First-principles data

HfSnO4 in P2/c, #13, (001) face, 10.6 Å film by PBE+rVV10L → IP 6.0 eV